Calculated properties

crystal & case & theory & remark & result \\
\hline
SiMe3Cl adsorbed on amorphous Si3N4 with 4.3 F and 4.3 NH per nm² & coverage 0.86 per nm², intact & r2SCAN+rVV10 & one small patch, and a learned potential made the glass; the surface is metastable, as it has a lower form & surface preparation energy (distortion to the adsorption geometry) 0.02 eV; adsorbate preparation energy 0.01 eV; interaction energy between the deformed adsorbate and the deformed surface -0.64 eV; change in nonlocal dispersion energy on adsorption -0.36 eV \\
atomic N adsorbed on fluorinated bixbyite Y2O3(111), with 9.3 F per nm² & coverage 0.52 per nm² & r2SCAN+rVV10 & one of several forms of this termination; a bond of the surface opens & surface preparation energy (distortion to the adsorption geometry) 3.15 eV; interaction energy between the deformed adsorbate and the deformed surface -4.73 eV; change in nonlocal dispersion energy on adsorption -0.10 eV; change in zero-point energy upon adsorption 0.10 eV; highest harmonic wavenumber of the adsorbate 1226 1/cm \\
SiH(NMe2)3 adsorbed on bare InP(110) & coverage 0.68 per nm², intact & r2SCAN+rVV10 & - & surface preparation energy (distortion to the adsorption geometry) 0.41 eV; adsorbate preparation energy 0.73 eV; interaction energy between the deformed adsorbate and the deformed surface -2.27 eV; change in nonlocal dispersion energy on adsorption -0.63 eV \\
Co(CO)3(NO) adsorbed on bare monoclinic HfO2(-111) & coverage 0.76 per nm², intact & r2SCAN+rVV10 & - & surface preparation energy (distortion to the adsorption geometry) 1.80 eV; adsorbate preparation energy 1.85 eV; interaction energy between the deformed adsorbate and the deformed surface -5.12 eV; change in nonlocal dispersion energy on adsorption -0.54 eV \\
Mo(CO)6 on a GaN(0001) slab with NH2 on three out of four top Ga atoms and NH3 on the others & molecularly adsorbed at 0.95 per nm² & r2SCAN+rVV10 & the slab has an unscreened polarization field & surface preparation energy (distortion to the adsorption geometry) 0.01 eV; adsorbate preparation energy 0.01 eV; interaction energy between the deformed adsorbate and the deformed surface -0.49 eV; change in nonlocal dispersion energy on adsorption -0.34 eV \\
WF$_{6}$ adsorbed on α-quartz SiO$_{2}$(10$\bar{1}$0) with 7.6 vicinal silanols per nm² & coverage 0.76 per nm², intact & r2SCAN+rVV10 & - & surface preparation energy (distortion to the adsorption geometry) 0.01 eV; adsorbate preparation energy 0.00 eV; interaction energy between the deformed adsorbate and the deformed surface -0.39 eV; change in nonlocal dispersion energy on adsorption -0.23 eV \\
RuCp2 adsorbed on AlN(0001), with three F for every four top Al atoms & coverage 1.00 per nm², intact & r2SCAN+rVV10 & the slab has an unscreened polarization field; a bond of the surface opens & surface preparation energy (distortion to the adsorption geometry) 1.89 eV; adsorbate preparation energy 0.16 eV; interaction energy between the deformed adsorbate and the deformed surface -3.98 eV; change in nonlocal dispersion energy on adsorption -0.60 eV \\
OH adsorbed on hydroxylated monoclinic ZrO2(-111), with 2.3 terminal OH, 2.3 bridging OH and 2.3 H2O per nm² & coverage 0.75 per nm², intact & r2SCAN+rVV10 & - & surface preparation energy (distortion to the adsorption geometry) 1.98 eV; adsorbate preparation energy 0.00 eV; interaction energy between the deformed adsorbate and the deformed surface -3.35 eV; change in nonlocal dispersion energy on adsorption -0.13 eV; change in zero-point energy upon adsorption 0.14 eV; highest harmonic wavenumber of the adsorbate 3812 1/cm \\